{"compound": "cluster of 4 Ta atoms on the bare NiAl(110) surface", "system": "lowest-energy 3D or upright configuration", "method": "r2SCAN+rVV10", "shortest Ta-Ta distance within the cluster [Å]": 2.58, "shortest distance to a surface Ni atom [Å]": 2.44, "net Bader charge on the cluster [e]": 0.54, "net Hirshfeld spin moment on the cluster [μB]": 1.1, "adhesion energy against the free cluster frozen in this shape (positive if bound) [eV]": 9.85}
{"compound": "a 2-atom Ta cluster on Rh(111)", "system": "lowest flat-lying form", "method": "PBEsol", "shortest Ta-Ta distance within the cluster [Å]": 3.15, "shortest distance to a surface Rh atom [Å]": 2.30, "net Bader charge on the cluster [e]": 1.86, "net Hirshfeld spin moment on the cluster [μB]": 0.0, "adhesion energy against the free cluster frozen in this shape (positive if bound) [eV]": 14.49}